DFT results

formula  symmetry  method  lowest ω_opt(Γ) (< 0 if imaginary) [cm⁻¹]
hexagonal La2O3  P-3m1  MACE-MPA-0+D3(BJ) (machine-learned potential)  94.97